| formula | space group | functional | C_abs/V of a small sphere in water (400–700 nm) [μm²/μm³] | C_abs/V of a small sphere in water (700–1350 nm) [μm²/μm³] |
|---|---|---|---|---|
| tetragonal AlAg3Pd4 | I4/mmm, #139 | DFT-r2SCAN | 21 | 5.2 |
| orthorhombic AuCu5Pt6 | Immm, #71 | DFT-r2SCAN | 18 | 3.6 |
| rhombohedral CuNi2Ba | R3m, #160 | DFT-r2SCAN | 18 | 5.2 |
| Hf3AlB4 | Pmmm | DFT-r2SCAN | 12 | 5.3 |
| Mg2Nb2Ir3 | R-3m | DFT-r2SCAN | 9.4 | 4.4 |
| ScNi4Bi | F-43m | DFT-r2SCAN | 11 | 3.0 |
| Sr3Y3ScS8 | R-3m | DFT-r2SCAN | 2.9 | 25 |
| trigonal PtPdIr | P3m1, #156 | DFT-r2SCAN | 9.9 | 1.5 |
| rhombohedral PtIrRh2 | R-3m, #166 | DFT-r2SCAN | 7.2 | 1.4 |
| tetragonal SnPd12Sc3 | P4/mmm, #123 | DFT-r2SCAN | 10 | 4.7 |
| monoclinic In6AgSr2 | C2/m, #12 | DFT-r2SCAN | 13 | 4.1 |
| monoclinic Ti5ZrC3 | C2/m, #12 | DFT-r2SCAN | 14 | 7.4 |